According to r2SCAN meta-GGA, BiGeAsO6 (P312, No. 149) has a m*_DOS,e of 0.44 m_0, an electron effective mass in the lightest direction of 0.39 m_0, a m*e along the heaviest axis of 0.64 m_0, a vertical energy gap from the conduction band edge to the next band up of 1.38 eV, a hole DOS mass of 0.99 m_0 and a minimum eigenvalue of the hole effective-mass tensor of 0.43 m_0.

According to r2SCAN+rVV10, SnS2 (I-42d, No. 122) has a m*_DOS,e of 0.33 m_0, an electron effective mass in the lightest direction of 0.33 m_0, a m*e along the heaviest axis of 0.37 m_0, a vertical energy gap from the conduction band edge to the next band up of 1.11 eV, a hole DOS mass of 1.59 m_0 and a minimum eigenvalue of the hole effective-mass tensor of 1.10 m_0.

According to r2SCAN meta-GGA, Sr2CdSi2O7 (P-421m) has a m*_DOS,e of 0.47 m_0, an electron effective mass in the lightest direction of 0.44 m_0, a m*e along the heaviest axis of 0.55 m_0, a vertical energy gap from the conduction band edge to the next band up of 2.18 eV, a hole DOS mass of 4.05 m_0 and a minimum eigenvalue of the hole effective-mass tensor of 1.50 m_0.

According to r2SCAN+rVV10, PbSb2S4 (R-3m) has a m*_DOS,e of 0.56 m_0, an electron effective mass in the lightest direction of 0.18 m_0, a m*e along the heaviest axis of 30.2 m_0, a vertical energy gap from the conduction band edge to the next band up of 0.97 eV, a hole DOS mass of 1.04 m_0 and a minimum eigenvalue of the hole effective-mass tensor of 0.75 m_0.